Simulation summary

Task: estimate the r2SCAN with a full core hole result for an O atom (neighbours Zn at 1.91 Å (which has 4 O), Zn at 1.92 Å (4 O), Zn at 2.06 Å (4 O), Zn at 2.08 Å (5 O)) in Ga-Zn-O in the amorphous phase (Ga:Zn at. ratio 1:5) (no defects, quench #5, broadening = 1 eV, energy calibrated to expt. ZnO peak) (remark: not checked against measurements; a learned potential made the glass).
Answer: O K-edge σ$_{abs}$ at peak 1 of 2 0.97 Mb and σ$_{abs}$ at O K-edge peak 2 of 2 0.82 Mb

Q: What does HISS give for vanadium at the Zr position in m-zirconium(IV) oxide (total magnetic moment 0 μB for q = +1 and 1 μB for q = 0)?
A: The generalised configuration coordinate offset ΔQ between the +1 and 0 charge states is 2.61 amu^½ Å and the largest single-atom relaxation between charge states +1 and 0 is 0.33 Å.